{"formula": "amorphous SiO₂ with 4.1 OH/nm²", "case": "reaction [C2H3O2]* + WF6 → F* + [C2H3O2]WF5 at a full inhibitor layer of acetic acid (bound by AcOH + OH* → C2H3O2* + H2O; 3.4 per nm²), 1.45 nm² cell", "xc": "optB88-vdW//r2SCAN+rVV10", "remark": "not checked against measurements; one patch of a glass that a learned potential made; the slab has a lower form", "reaction energy (from the separated reactants to the adsorbed products) [eV]": -1.05, "reaction energy (from the separated reactants to the separated products) [eV]": 0.18}
{"formula": "the reaction CH3NH2* → CH3* + NH2* on Al/Sc-terminated Al3Sc(111)", "xc": "RPBE//rev-vdW-DF2", "remark": "not checked against measurements", "reaction energy (each species adsorbed separately) [eV]": -0.37}
{"formula": "amorphous Si₃N₄, surface groups: 4.3 NH₂/nm² + 4.3 NH/nm²", "case": "reaction N-H* + Mo(NMe2)4 → N-Mo(NMe2)3* + HNMe2 (Mo(NMe2)4 = tetrakis(dimethylamido)molybdenum) at a full inhibitor layer of acetylacetone (enol) (bound by Hacac + NH2* → C5H7O2* + NH3; 3.4 per nm²), less one molecule per cell,, 1.16 nm² cell", "xc": "optB88-vdW//r2SCAN+rVV10", "remark": "not checked against measurements; its edge-sharing tetrahedra may be unusually reactive; its electronic state is in doubt; one patch of a glass that a learned potential made; the slab has a lower form", "reaction energy (from the separated reactants to the adsorbed products) [eV]": 1.28}
{"formula": "the reaction Mo(N(CH3)2)4* → Mo(N(CH3)2)3* + N(CH3)2* on Mo(111)", "xc": "RPBE//rev-vdW-DF2", "remark": "this method puts whole depositions too far uphill", "reaction energy (each species adsorbed separately) [eV]": -3.34}
{"formula": "Ir(111): cyclo[CH₂CH₂CH₂CH₂CH₂CH₂]* → cyclo[CH₂CH₂CH₂CH₂CH₂CH]* + H*", "xc": "optB88-vdW//rev-vdW-DF2", "remark": "not checked against measurements", "reaction energy (each species adsorbed separately) [eV]": -0.03}
{"formula": "decomposition of surface-bound CH₃NHCHCH₂ to surface-bound CH₃NHCCH₂ and hydrogen adatom on Rh(111)", "xc": "optB88-vdW//rev-vdW-DF2", "remark": "not checked against measurements", "reaction energy (each species adsorbed separately) [eV]": 0.09}
{"formula": "the reaction SiHF3* → SiHF2* + F* on Si-terminated tetragonal MoSi2(112)", "xc": "rev-vdW-DF2", "remark": "not checked against measurements", "reaction energy (each species adsorbed separately) [eV]": -0.80}
{"formula": "reaction Ru(C2H5)Cp(CO)2* → RuCp(CO)2* + C2H5* on Ru(10-15)", "xc": "optB88-vdW//rev-vdW-DF2", "remark": "this method puts whole depositions too far uphill", "reaction energy (each species adsorbed separately) [eV]": -1.67}
{"formula": "reaction Ni(dmap)* + H* → Ni* + Hdmap* on Ni-terminated δ-Ni2Si(100) (axes b < a < c)", "case": "Hdmap: 1-dimethylamino-2-propanol, dmap: 1-dimethylamino-2-propoxide", "xc": "r2SCAN+rVV10//rev-vdW-DF2", "remark": "this method puts whole depositions too far uphill", "reaction energy (each species adsorbed separately) [eV]": 0.29}
{"formula": "surface reaction Ti(CH₃)Cl₃(ads) + SiI₃(ads) → Ti(CH₃)Cl₂(ads) + SiClI₃(ads) on Si-terminated C54 TiSi₂(111)", "xc": "RPBE//rev-vdW-DF2", "remark": "this method puts whole depositions too far uphill; a pose that displaces a surface atom is lower", "reaction energy (each species adsorbed separately) [eV]": 1.22}
{"formula": "decomposition of surface-bound BH₂N(CH₃)₂ to surface-bound BHN(CH₃)₂ and hydrogen adatom on W(110)", "xc": "RPBE//rev-vdW-DF2", "remark": "not checked against measurements", "reaction energy (each species adsorbed separately) [eV]": -0.11}
{"formula": "dissociation of Al(CH₃CH(CH₃)O)I* into AlI* and CH₃CH(CH₃)O* on Al-terminated γ-TiAl(110)", "xc": "rev-vdW-DF2", "remark": "this method puts whole depositions too far uphill", "reaction energy (each species adsorbed separately) [eV]": 0.36}
{"formula": "CH₃C(O)NC(ads) → CH₃(ads) + CNCO(ads) on Co(0001)", "xc": "RPBE//rev-vdW-DF2", "remark": "not checked against measurements", "reaction energy (each species adsorbed separately) [eV]": 0.65}
{"formula": "elementary step *Al(CH₃CH(CH₂)CH₃)3Cl → *Al(CH₃CH(CH₂)CH₃)3 + *Cl over the Al-terminated RuAl (100) facet", "xc": "RPBE//rev-vdW-DF2", "remark": "this method puts whole depositions too far uphill", "reaction energy (each species adsorbed separately) [eV]": 0.31}
{"formula": "the reaction SiCl2I2* → SiClI2* + Cl* on Si-terminated PtSi(011) (axes b < a < c)", "xc": "r2SCAN+rVV10//rev-vdW-DF2", "remark": "not checked against measurements; a pose with a barely broken bond is lower; a bond is so stretched that an adsorbate may be little more than its pieces", "reaction energy (each species adsorbed separately) [eV]": -2.09}
{"formula": "formation of Ta(CH₃O)₂N* and CH₃OH* from Ta(CH₃O)₃N* and H* on the nitrogen-terminated (101̄1) facet of ε-TaN", "xc": "optB88-vdW//rev-vdW-DF2", "remark": "this method puts whole depositions too far uphill", "reaction energy (each species adsorbed separately) [eV]": 1.09}
{"formula": "the reaction Co(acac)3* → Co(acac)2* + acac* on Co/Si-terminated CoSi(100)", "case": "acac: acetylacetonate", "xc": "r2SCAN+rVV10//rev-vdW-DF2", "remark": "this method puts whole depositions too far uphill; the slab's lower magnetic state isn't used", "reaction energy (each species adsorbed separately) [eV]": -1.53}
{"formula": "the reaction TiCp2* → Ti(Cp)* + (Cp)* on Al-terminated Al3Ti(110)", "xc": "rev-vdW-DF2", "remark": "this method puts whole depositions too far uphill; a bond is so stretched that an adsorbate may be little more than its pieces", "reaction energy (each species adsorbed separately) [eV]": -0.44}
{"formula": "Cl loss from SiClN(C(CH₃)(NCH₃))(CH₃)* to give SiN(C(CH₃)(NCH₃))(CH₃)* + Cl* on the Ru/Si-terminated (110) facet of RuSi (CsCl prototype)", "xc": "r2SCAN+rVV10//rev-vdW-DF2", "remark": "not checked against measurements", "reaction energy (each species adsorbed separately) [eV]": 0.94}
{"formula": "clean copper (111) surface", "case": "reaction benzotriazole → C6H4N3* + H* (by C-H scission), 0.88 nm² cell", "xc": "rev-vdW-DF2//r2SCAN+rVV10", "remark": "not checked against measurements", "reaction energy (from the separated reactants to the adsorbed products) [eV]": -0.29}
{"formula": "decomposition of surface-bound SiCl₂CH₂CHCH₂ to surface-bound CH₂CHCH₂ and SiCl₂ on silicon-terminated CoSi₂(111)", "xc": "RPBE//rev-vdW-DF2", "remark": "not checked against measurements", "reaction energy (each species adsorbed separately) [eV]": 0.09}
{"formula": "Ti(NH)Cl₂(ad) → Ti(HCl)NCl(ad) on TiN(100) (N/Ti-terminated)", "xc": "r2SCAN+rVV10//rev-vdW-DF2", "remark": "this method puts whole depositions too far uphill", "reaction energy (each species adsorbed separately) [eV]": 3.08}
{"formula": "formation of MoO₂(HBr)(NH)* from MoO₂(NH₂)Br* on the Mo/N-terminated (001) surface of β-Mo₂N", "xc": "r2SCAN+rVV10//rev-vdW-DF2", "remark": "this method puts whole depositions too far uphill", "reaction energy (each species adsorbed separately) [eV]": 2.97}
{"formula": "Si(100)-(2×1), with one H on each dimer atom", "case": "reaction GeCl4 → GeCl3* + Cl* (opening one of the surface's Si-Si bonds), 1.18 nm² cell", "xc": "rev-vdW-DF2//r2SCAN+rVV10", "remark": "not checked against measurements", "reaction energy (from the separated reactants to the adsorbed products) [eV]": -0.90}